DFT results

Sn4Al2Y3 in C2/m, #12 by DFT-r2SCAN → reflectance at 450 nm 55 %, reflectance at 550 nm 54 %, reflectance at 633 nm 53 %, reflectance at 650 nm 53 %